aqueous equilibrium [TiO(H2O)5]²⁺ + HSO4⁻ + H⁺ ⇌ [Ti(SO4)(H2O)5]²⁺ + H2O, ligand, in any protonation state: sulfate by ωB97M-V/C-PCM//B3LYP-D4 with no outer waters and a literature proton hydration energy (remark: not checked against measurements, and ωB97M-V/SMD's mean absolute error on binding constants is 8.1 log units) -> logarithmic equilibrium constant log K at 25 °C -17.4
aqueous-phase complexation reaction Ti(OH)4(H2O)2 + C6H5NO2 ⇌ Ti(C6H4NO2)(OH)3(H2O) + 2 H2O, ligand, in any protonation state: picolinate by DLPNO-CCSD(T)/CBS//B3LYP-D4 plus ωB97M-V/SMD solvation with no outer waters (remark: not checked against measurements, and ωB97M-V/SMD's mean absolute error on binding constants is 8.1 log units) -> logarithmic equilibrium constant log K at 25 °C 11.8
[MoO3(O2)]²⁻ + H2O2 ⇌ [MoO2(O2)2]²⁻ + H2O in water, ligand, in any protonation state: peroxide by ωB97M-V/SMD//B3LYP-D4 with 12 explicit outer waters plus a DLPNO-CCSD(T) correction found without them (remark: not checked against measurements, and ωB97M-V/SMD's mean absolute error on binding constants is 1.8 log units) -> logarithmic equilibrium constant log K at 25 °C 6.3
[WF6(OH)]⁻ + HF = [WF7]⁻ + H2O (aqueous) by r2SCAN-D4/SMD//B3LYP-D4 with no outer waters (remark: not checked against measurements, and ωB97M-V/SMD's mean absolute error on binding constants is 8.1 log units) -> logarithmic equilibrium constant log K at 25 °C 2.9
reaction [Ge(OH)4] + C2H2O4 ⇌ [Ge(C2O4)(OH)2(H2O)2] in aqueous solution, ligand, in any protonation state: oxalate by DLPNO-CCSD(T)/CBS//B3LYP-D4 plus ωB97M-V/SMD solvation with no outer waters (remark: not checked against measurements, and ωB97M-V/SMD's mean absolute error on binding constants is 8.1 log units) -> logarithmic equilibrium constant log K at 25 °C -5.5
aqueous equilibrium [SbCl3(OH)]⁻ + Cl⁻ + H⁺ ⇌ [SbCl4(H2O)]⁻ by PBE0-D3(BJ)/SMD//B3LYP-D4 with 12 explicit outer waters (remark: not checked against measurements, and ωB97M-V/SMD's mean absolute error on binding constants is 1.8 log units) -> logarithmic equilibrium constant log K at 25 °C -3.7
the aqueous equilibrium [Ti(OH)4(H2O)2] + C5H9NO2 ⇌ [Ti(C5H8NO2)(OH)3(H2O)] + 2 H2O, ligand, in any protonation state: L-prolinate by ωB97M-V/C-PCM//B3LYP-D4 with no outer waters (remark: not checked against measurements, and ωB97M-V/SMD's mean absolute error on binding constants is 8.1 log units) -> logarithmic equilibrium constant log K at 25 °C 8.9
aqueous-phase conversion of [Hf(HO2)(O2)(OH)3(H2O)]²⁻ to [Hf(HO2)2(O2)(OH)2]²⁻ with uptake of one H2O2 and release of 2 H2O, ligand, in any protonation state: peroxide by LC-ωPBE-D3(BJ)/SMD//B3LYP-D4 with no outer waters (remark: not checked against measurements, and ωB97M-V/SMD's mean absolute error on binding constants is 8.1 log units) -> logarithmic equilibrium constant log K at 25 °C 3.6
[SiO(OH)3]⁻ + C3H6O3 = [Si(C3H4O3)(OH)3]⁻ + H2O (aqueous), ligand, in any protonation state: L-lactate by r2SCAN-D4/SMD//B3LYP-D4 with 12 explicit outer waters (remark: not checked against measurements, and ωB97M-V/SMD's mean absolute error on binding constants is 1.8 log units) -> logarithmic equilibrium constant log K at 25 °C 3.9
[Sn(OH)6]²⁻ + H4SiO4 ⇌ [Sn(H3SiO4)(OH)5]²⁻ + H2O in water, ligand, in any protonation state: silicate by r2SCAN-D4/SMD//B3LYP-D4 with no outer waters (remark: not checked against measurements, and ωB97M-V/SMD's mean absolute error on binding constants is 8.1 log units) -> logarithmic equilibrium constant log K at 25 °C 6.7
complexation reaction [WO(O2)2(H2O)2] + H2O2 ⇌ [WO(HO2)(H2O2)(O2)(OH)] + H2O in aqueous medium, ligand, in any protonation state: peroxide by ωB97M-V/SMD//B3LYP-D4 with 12 explicit outer waters plus a DLPNO-CCSD(T) correction found without them (remark: not checked against measurements, and ωB97M-V/SMD's mean absolute error on binding constants is 1.8 log units) -> logarithmic equilibrium constant log K at 25 °C -5.5
aqueous-phase complexation reaction Sn(OH)4(H2O)2 + C2H2O4 ⇌ Sn(C2O4)(OH)2(H2O)2 + 2 H2O, ligand, in any protonation state: oxalate by ωB97M-V/SMD//B3LYP-D4 with no outer waters (remark: not checked against measurements, and ωB97M-V/SMD's mean absolute error on binding constants is 8.1 log units) -> logarithmic equilibrium constant log K at 25 °C 10.6, standard molar Gibbs energy of reaction at 25 °C -60.4 kJ/mol
reaction [ZrCl3(OH)(H2O)2] + Cl⁻ + H⁺ ⇌ [ZrCl4(H2O)2] + H2O in aqueous solution by LC-ωPBE-D3(BJ)/SMD//B3LYP-D4 with no outer waters and a literature proton hydration energy (remark: not checked against measurements, and ωB97M-V/SMD's mean absolute error on binding constants is 8.1 log units) -> logarithmic equilibrium constant log K at 25 °C 4.1
complexation reaction [CrO2(OH)2] + H2O2 ⇌ [CrO2(O2)(H2O)] + H2O in aqueous medium, ligand, in any protonation state: peroxide by ωB97M-V/C-PCM//B3LYP-D4 with no outer waters (remark: not checked against measurements, and ωB97M-V/SMD's mean absolute error on binding constants is 8.1 log units) -> logarithmic equilibrium constant log K at 25 °C 1.8
Ti(OH)4(H2O)2(aq) + H⁺ + CH3O3S⁻ = Ti(CH3O3S)(OH)3(H2O)2(aq) + H2O, ligand, in any protonation state: methanesulfonate by PBE0-D3(BJ)/SMD//B3LYP-D4 with 12 explicit outer waters (remark: not checked against measurements, and ωB97M-V/SMD's mean absolute error on binding constants is 1.8 log units) -> logarithmic equilibrium constant log K at 25 °C 6.6
binding of C2H5NO2 to [WO4]²⁻ in water to give [WO3(C2H4NO2)(OH)]²⁻, ligand, in any protonation state: glycinate by ωB97M-V/SMD//B3LYP-D4 with no outer waters (remark: not checked against measurements, and ωB97M-V/SMD's mean absolute error on binding constants is 8.1 log units) -> logarithmic equilibrium constant log K at 25 °C -0.5, standard molar Gibbs energy of reaction at 25 °C 3.0 kJ/mol